crystal  symmetry  system  theory  remark  result
V_In–2H complex near the interface of a-HfO₂ on a-In₃GaZn₂O₈  -  in the amorphous In₃GaZn₂O₈, 3.2 Å away from interface 1  r²SCAN  one site in one model; this method missed its lab check  O-H bond length, charge state -1 0.975 Å; harmonic O–H stretching wavenumber in charge state -1 3582 1/cm; anharmonically corrected O-H stretching frequency, q = -1 3369 1/cm; O-D stretch frequency in the harmonic approximation, charge state -1 2608 1/cm; anharmonic O-D stretching frequency, charge state -1 2495 1/cm
gaseous Pt(CH2CHCH2)2  -  -  PBE0-D3(BJ)  -  permanent dipole moment 0.32 D; HOMO energy -6.07 eV; computed H-L gap 5.79 eV; vibrational zero-point energy 373.3 kJ/mol; standard-state entropy at 298 K 364 J/(mol K)
polar α-In₂Se₃-type monolayer Ga₂Te₃ covered with a monolayer of InSe  -  1×1 InSe on the tetrahedral side of a 1×1 polar layer strained to match, P toward InSe  rev-vdW-DF2  not checked against measurements; rough, as the gap is nearly or fully closed  valence-band maximum (VBM) vs. vacuum above the slab -4.688 eV; energy of the conduction band bottom with the top-side vacuum level set to zero -4.719 eV
beta-trisilicon tetranitride  #176  silicon-on-nitrogen antisite, charge +1, on the N site with 3 Si at 1.73 Å, atom: N with 4 Si at 1.87 to 1.94 Å, 1.9 Å from the defect  PBEsol ΔSCF on r2SCAN geometries  such values missed their lab check  N 1s core-level shift relative to the same site in the perfect crystal 2.05 eV; N 1s BE shift referenced to the mean over N sites in the pristine host 1.76 eV
aqueous-phase Si–O bond scission in the SiO₂ cluster model Si(OH)₂F-OSiH₃ by CH3COOH  -  associative pathway, 3 additional explicit waters, etchant concentration 1 mol/L  ωB97M-V/SMD//B3LYP-D4  this method missed its lab check  Gibbs free energy of the reactant complex relative to the separated reactants at 25 °C 14.5 kJ/mol; Gibbs free energy of the first intermediate (adduct) relative to the separated reactants at 25 °C 49.8 kJ/mol; G_rel of intermediate 2 (adduct, 25 °C, reference: reactants at infinite separation) 69.2 kJ/mol; Gibbs free energy of TS3 (Si-O bond cleavage) relative to the separated reactants at 25 °C 76.7 kJ/mol; ΔG of the product complex vs. separated reactants (25 °C) 45.9 kJ/mol
W on Mo's site in free-standing monolayer MoSSe (Janus 2H)  -  -  HSE  not checked against measurements  ΔH_f of the neutral defect from bcc W and bcc Mo 0.25 eV
Si₂N₂O glass  -  reaction Si-N + H2O → Si-OH + H-N of one molecule with one Si-N bond, attack at Si bearing 1 O and 3 N, one 1.75 Å bond chosen as representative, leaving N attached to 3 Si with its other bonds 87° and 134° from it  rev-vdW-DF2 on r2SCAN+rVV10 geometries  barely checked against measurements; a learned potential made the glass; probably about 0.2 eV too low, to judge by coupled cluster on molecules; the attacked bond doesn't fully break  E_TS (vs. free gas + empty glass) 2.46 eV
the gas-phase dissociative ionization e⁻ + GaCl2(NMe2) → GaCl2⁺ + NMe2 + 2 e⁻  -  -  ωB97M-V//ωB97X-D3(BJ)  not checked against measurements  reaction threshold energy from thermochemistry at 0 K 11.26 eV
Rh(acetylacetonato)3 on (111)-oriented Rh with predeposited B at an areal density of 23.5 atoms/nm²  -  1.57 nm² cell, acac: acetylacetonate  rev-vdW-DF2  the surface itself rearranges; the layer has a lower arrangement that the search missed; the search may have missed a lower arrangement of the layer  shortest adsorbate-to-substrate C–B bond distance 1.70 Å; longest carbon-carbon bond length in the adsorbate 1.51 Å; max. Rh-O bond length (adsorbate) 2.02 Å; max. C-O bond length (adsorbate) 1.29 Å
orthorhombic LuPt₂Si  #62  r²SCAN geometry, cell setting with c < b < a  HSE06 + Boltzmann transport with a constant mean free path  the same calculation in r2SCAN missed its lab check  apparent carrier density 1/(e·abs(⟨R_H⟩)) at 295 K 1.43 ×10²² cm⁻³; Hall mobility at 295 K normalized to a 1 nm mean free path 1.88 cm2/V·s
gas-phase ion-pair formation e⁻ + OsMe2 → OsMe⁺ + CH3⁻ + e⁻  -  -  CCSD(T)//ωB97X-D3(BJ)  not checked against measurements  reaction threshold energy from thermochemistry at 0 K 10.40 eV
Cl_O in low-density a-InGaZnO₄ (5.53 g/cm³)  -  at an O site with original In–O bond lengths of 2.14, 2.18, 2.25 and 2.26 Å  r²SCAN  a learned potential made the glass; not checked against measurements; one site in one model; the ion has left its site, so it's more like an interstitial near a neutral vacancy; in a larger cell the conduction band may take its electrons  charge-state transition level (+1/-1) under the CBM -0.53 eV
4H-SiC(0001), with one H on each top Si atom, after replacing 1.0 H per nm² by F  -  lateral cell area of 0.98 nm²  r2SCAN+rVV10  on the hexagonally stacked one of this polytype's two terraces; this method missed its lab check on level shifts  highest occupied state of the slab's upper half relative to the vacuum level -6.57 eV; E_LUMO − E_vac for the upper half of the slab -3.49 eV
CH₃C(C)CH₂ adsorbed on the Al-terminated Al₃Ta(110) surface  -  -  rev-vdW-DF2  -  shortest adsorbate-to-substrate C–Al bond distance 1.95 Å; shortest adsorbate-to-substrate C–Ta bond distance 2.45 Å; longest carbon-carbon bond length in the adsorbate 1.52 Å; max. C-H bond length (adsorbate) 1.11 Å
N(CH₃)₃(a) → CH₃N(CH₂)CH₃(a) + H(a) on the Mo(110) facet  -  -  harmonic transition-state theory on optB88-vdW//rev-vdW-DF2  the same calculation in rev-vdW-DF2 missed its lab check on barriers  log10 of the forward rate coefficient in s⁻¹ at 200 °C 6.9; log10 of the forward rate coefficient in s⁻¹ at 300 °C 7.9; log10 of the forward rate coefficient in s⁻¹ at 400 °C 8.6; lg(k_rev/s⁻¹) at 300 °C, site-normalised, unit coverages 1.6; log10 of the reactive sticking probability at 300 °C 0.0
nitrogen adatom layer on the IrAl(110) surface exposing both aluminum and iridium  -  simulation cell of 1.02 nm² in the surface plane  rev-vdW-DF2  not checked against measurements  E_form per adsorbate (mean, 1.0 nm⁻², N₂(g) reference) 0.06 eV; E_form per adsorbate (mean, 3.9 nm⁻², N₂(g) reference) 0.15 eV
amorphous oxide with a metal composition of In:Ga:Zn = 1:4:1  -  Ga atom (bonded to 4 O; 3.73 Å from the defect) at interstitial H (charge -1; as a hydroxyl; nearest metals Ga at 2.4 Å, Zn at 2.5 Å, Zn at 2.5 Å, Ga at 2.8 Å and In at 3.0 Å)  r²SCAN  not checked against measurements; a learned potential made the glass; it may ionize in a larger cell; metals trap two of the electrons, and in HSE06 such forms are almost never as stable as charge +1; without the cell's charged background, about 0.2 eV higher per unit of positive charge; with the core hole its sign may differ  initial-state Ga 1s core-level binding energy shift relative to the Ga average in the defect-free film -0.04 eV; Ga 1s binding energy shift in the initial-state approximation, relative to the same atom without the defect -0.05 eV
amorphous InZnO_x (In/Zn = 1/1)  -  Zn atom (bonded to 4 O at 1.93 to 2.08 Å), sample 2, generated by quenching, no defect introduced  LAK on r2SCAN geometries  such values missed their lab check; a learned potential made the glass  C_Q (e²qQ/h) of ⁶⁷Zn -16.3 MHz
a-SiO₂ with an OH site density of 4.1 sites/nm²  -  MoO2Br2 adsorbed, lateral cell area: 1.45 nm²  rev-vdW-DF2//r2SCAN+rVV10  not checked against measurements; one patch of a glass that a learned potential made; the slab has a lower form  non-dissociative adsorption energy (negative if bound) -0.82 eV
clean C54-TiSi₂(001)  -  reaction [CH3O]* + Ru(tmm)(CO)3 → [CH3O]Ru(tmm)(CO)2* + CO (Ru(tmm)(CO)3 = tricarbonyl(trimethylenemethane)ruthenium) at a full inhibitor layer of trimethoxy(propyl)silane (bound by Si(nPr)(OMe)3 → SiC5H13O2* + CH3O*; 1.3 per nm²), cell footprint 1.57 nm², gas pressure set to 10 Pa  transition-state theory on optB88-vdW//r2SCAN+rVV10  not checked against measurements; a higher saddle may lie on the way; a spectator ligand has slipped on or left its metal; an unconfirmed saddle; the slab has a lower form; with estimated vibrations  log10[k(250 °C)/s⁻¹] for the adsorbed precursor state reacting 2.1
process C₃F₆(g) + e⁻ → CF₃CCF₂(g) + F⁺(g) + 2e⁻  -  parent molecule: hexafluoropropene  ωB97M-V//ωB97X-D3(BJ)  -  reaction threshold energy from thermochemistry at 0 K 22.60 eV
monoclinic Sr₃Ge₂N₂  #11  structure optimized with r2SCAN, axes chosen so that c > a > b  r2SCAN + spin-orbit coupling + Boltzmann transport with a constant mean free path  the same calculation in r2SCAN missed its lab check; so anisotropic that a polycrystal's value can lie far from the mean; numerically unsure, as it hardly conducts in one direction  295 K ordinary Hall coeff. (low field, avg. over directions, − for electrons, + for holes) 2.19 ×10⁻¹⁰ m³/C
bcc wolfram  -  monocrystalline with (111) top facet, current flow in the plane of that facet and normal to [10-1], zero surface specularity  r2SCAN + a Boltzmann size-effect model  -  film resistivity ρ at t = 5 nm, T = 295 K 14.0 μΩ·cm; film resistivity ρ at t = 10 nm, T = 295 K 9.50 μΩ·cm; film resistivity ρ at t = 20 nm, T = 295 K 7.12 μΩ·cm
isolated slab of 6 cation layers cleaved from bulk rutile SnO₂ (P42/mnm) along the (100) plane  -  adsorbate-free  LDA on r2SCAN+rVV10 geometries  not checked against measurements  specific surface energy (mean of both faces) 1.54 J m-2; excess energy over the rutile-type (P42/mnm) bulk crystal 485.9 meV per cation; unsigned vacuum potential jump ΔV_vac between opposite faces 0.00 eV